Computed values

According to DFT-HSE06, a (010) slab of Rb2LiAs (Cmcm) (thickness t = 16.4 Å) has a theoretical bandgap of 0.34 eV.

At the DFT-HSE06 level, Mg2NiTe3 (P6322) (remark: not the ground state; doubtful) shows a theoretical bandgap of 0.00 eV.

According to vdW-DF-cx, a (110) slab of Nb2Ru3In (P4/mmm) (thickness t = 9.0 Å) has a theoretical bandgap of 0.00 eV.

At the DFT-PBEsol level, a (010) slab of Fe2Pt3Al (Cmmm) (thickness t = 5.8 Å) shows a theoretical bandgap of 0.00 eV.

At the HISS+SOC level, a (100) slab of K2MgGeS4 (C2) (thickness t = 7.1 Å) shows a theoretical bandgap of 4.37 eV.

According to DFT-r2SCAN, CdMgHgZnS4 (C2) has a theoretical bandgap of 1.74 eV.

At the HISS level, the (001) surface of MgY2Te4 (C2/m) (13.1 Å film) shows a theoretical bandgap of 0.85 eV.

According to DFT-r2SCAN, a (110) slab of Mg3ZrAu2 (Pmc2_1) (thickness t = 4.0 Å) has a theoretical bandgap of 0.00 eV.

At the DFT-HSE06 level, a (110) slab of MgCo5Ga4 (P4/mmm) (thickness t = 4.1 Å) shows a theoretical bandgap of 0.00 eV.

According to DFT-PBEsol, GdRuSi (P4/nmm) has a theoretical bandgap of 0.00 eV.

At the HSE12 level, a (100) film of MgZn3O4 (roughly 11 Å in thickness, outermost Zn sites occupied by Cd) shows a theoretical bandgap of 1.99 eV.

According to DFT-HSE06, a (001) slab of orthorhombic potassium cyanide (Pmmn) (thickness t = 15.8 Å) has a theoretical bandgap of 6.35 eV.

At the HISS level, the (100) surface of Na2CdSiSe4 (I-42m) (11.2 Å film) shows a theoretical bandgap of 3.36 eV.

According to TM, a (11-20) slab of HfTe (P-6m2) (thickness t = 11.1 Å) has a theoretical bandgap of 0.00 eV.

At the DFT-HSE06 level, a (100) slab of NbCoAl (Pnma) (thickness t = 12.1 Å) shows a theoretical bandgap of 0.00 eV.

At the HSE12s level, a (100) slab of Nb3Rh7 (C2/m) (thickness t = 20.6 Å) shows a theoretical bandgap of 0.00 eV.

At the N12-SX level, a sheet of Mo2S3Te (P2/m) (2-layer slab) shows a theoretical bandgap of 1.42 eV.

According to mTASK, AsSeCl (P3m1) has a theoretical bandgap of 1.90 eV.

At the DFT-HSE06 level, Fe5Co (P-1) shows a theoretical bandgap of 0.00 eV.

At the HSE12s level, Sc3Ru3BP2 (P-62m) shows a theoretical bandgap of 0.00 eV.

According to mBEEF, the (11-20) surface of MgZnS2 (P3m1) (3.9 Å film) has a theoretical bandgap of 4.01 eV.

According to DFT-HSE06, PbGe5SSe5 (Pm) has a theoretical bandgap of 0.52 eV.

According to DFT-r2SCAN, a (10-10) film of Mg5Cu (film thickness ca. 9 Å, Miller–Bravais indices {11-20} in the hexagonal parent, Ag substitution at the outermost Mg positions) has a theoretical bandgap of 0.00 eV.

At the rev-vdW-DF2 level, a sheet of InGa3Se3S (Pm) (2-layer slab) shows a theoretical bandgap of 1.25 eV.